Simulation summary

PBEsol run on Al5Se8, (001) film, approx. thickness 10 Å, S instead of the outermost Se finished: work function = 5.57 eV
OFR2 run on Ti5Se4 (I4/m), substitutional Hf impurity at the Ti site (7-fold site), 1-in-15 replacement finished: density of states within about 0.4 eV of the Fermi level = 0.770 states/eV per atom
HSE06 run on Zn2Cd3S2Se3 (R3m), (11-20) facet, 6.1 Å thick finished: electron affinity = 3.68 eV
PET-OMat-S (machine-learned potential) run on Ti2Ru4Ni2Al3Si (I4mm) finished: shear modulus (Hill average) = 91.68 GPa, Young's modulus (Hill average) = 237.0 GPa, highest zone-centre vibration of the computed cell = 393.9 cm⁻¹, energy of mixing from TiRu2NiAl2 and TiRu2NiSi2 in the P4mm structure = -24.52 meV/atom, Poisson's ratio (Hill average) = 0.293, longitudinal speed of sound in a polycrystal = 6.454 km/s
rVV10 run on VSiTe (P4/nmm) (remark: without LO-TO splitting) finished: top optical phonon = 418 cm⁻¹
r2SCAN run on ordered Ta2W2.5Mo0.5 (P4/mmm), substitutional Hf impurity at the Ta site (site 1 of 2), 1-in-16 replacement finished: density of states within about 0.4 eV of the Fermi level = 0.618 states/eV per atom
LDA run on InCuY4 (P21/m), (010) facet, 3.5 Å thick finished: work function = 2.28 eV
PBEsol run on Al2PdPt2Zr3Mg (Amm2), (010) facet, 6.2 Å thick (remark: doubtful) finished: density of states within about 0.2 eV of the Fermi level = 1.085 states/eV per atom